- a 3-atom Mo cluster on α-cristobalite SiO2(101) with 4.9 Si-CH3 per nm², unreacted with the surface: PBEsol (remark: the same calculation in r2SCAN+rVV10 missed its lab check; rests on an intact structure that is metastable against reacting with the surface) energy of the heaped or upright form less the flat-lying form -0.16 eV